Computed values

HSE06 on r2SCAN+rVV10 geometries run on Li and Ti co-doped wurtzite AlN (8.33% and 16.7% of cation sites, respectively), stress-free, single Al36Ti8Li4N48 special quasirandom structure, lowest-barrier path found without constraints for polarization reversal in 48 formula units finished: theoretical bandgap (at the transition state) = 2.18 eV
HSE06 on r2SCAN+rVV10 geometries run on Ba-doped antipolar orthorhombic Pbca Hf0.5Zr0.5O2 with 3.12% Ba on the cation sites and 1.56% charge-compensating O vacancies on the O sites, in-plane cell vectors of the polar phase's (001) plane scaled by -1% biaxial strain, own orientation of lowest energy, one special quasi-random Zr16Hf15BaO63 cell (remark: not checked against measurements) finished: theoretical bandgap (counting any defect levels) = 5.56 eV
HSE06 on r2SCAN+rVV10 geometries run on hexagonal Al0.75Sc0.25N (layered, basal planes fixed flat) with site occupancies of 8.33% Ti (cation) and 8.33% C (anion), fully relaxed, single Al32Sc12Ti4C4N44 SQS (remark: this method missed its lab check) finished: theoretical bandgap (counting any defect levels) = 2.07 eV
HSE06 on r2SCAN+rVV10 geometries run on polar orthorhombic (Pca21) Hf0.5Zr0.5O2 with Cr on 18.8% of the cation sites and compensating vacancies on 4.69% of the O sites, fully relaxed, one Hf13Zr13Cr6O61 SQS, uniform shift-across (SA) switching path through Pbcm, O passing through the cation planes (remark: an electronic state is unsure) finished: theoretical bandgap (at the transition state) = 3.31 eV